Computed values

RPBE ΔSCF on r²SCAN+rVV10 geometries predicts that a surface Mo atom (bonded to O and 10 Mo, and to Br of the adsorbate; 1.1 Å below the adsorbate-free surface's top heavy atom) beside reacted HBr (split into Br (on Mo) and H (on Mo)) on p(2×1)-O/Mo(110) (0.5 ML, threefold hollow) (coverage = 0.89/nm2) (remark: other products may be lower) has an EB(Mo 3d5/2) (EF = 0, calibrated to one experimental line) of 228.05 eV and a Mo 3d5/2 binding energy shift relative to the substrate peak of 0.15 eV.